We ran r²SCAN on FeTiGe2 in Pbam and found that its ρ_calc is 7.18 g cm⁻³, its energy relative to the most stable decomposition products is 31 meV per atom, its cohesive energy is 4.63 eV per atom and its total DOS at the Fermi energy is 0.50 per eV per atom.